First-principles data

Crystal, Symmetry, System, Functional, Remark, "Si 2p ΔBE (initial state, defective minus perfect crystal, 2-atom average at 4.0 Å from the defect center) [eV]", "Silicon 2p initial-state core-level shift (CLS) in binding energy with respect to the pristine crystal, for the one atom with the lower value among 2 inequivalent types 4.7 Å from the center of the defect [eV]", Initial-state Si 2p core-level binding energy shift relative to the pristine crystal for an atom 4.7 Å from the defect center (higher value of 2 inequivalent site types at that distance) [eV], "Si 2p ΔBE (initial state, defective minus perfect crystal, 2-atom average at 4.9 Å from the defect center) [eV]"
diamond cubic Si, Fd-3m, "N on Si's site next to interstitial N, charge 0", r²SCAN, such values missed their lab check; one k-point can split like atoms by about 0.3 eV; the frozen core may make Si's shifts 10 to 20% too large, -0.17, 0.02, 0.20, -0.08